Calculated properties

HSE06 gives N occupying the oxygen site in underdense a-InGaZnO4 (ρ = 5.53 g cm⁻³) (E_F − E_CBM = 0, vs. ½N2 and ½O2) (remark: a learned potential made the glass; not checked against measurements, and a related check on crystals missed) a formation energy standard deviation among defect sites, charge +1 of 0.49 eV and a formation energy standard deviation among defect sites, charge -1 of 0.19 eV.